Within PET-OMat-S (machine-learned potential), HgSSeZn (space group Pmm2, no. 25) is found to have a formation energy per atom of -0.44 eV per atom.
Within MACE-MPA-0 (machine-learned potential), AlLaSi (space group P-6m2, no. 187) is found to have a minimum optical phonon frequency ω<sub>min</sub> at the Γ point (imaginary modes negative) of 102.2 cm-1.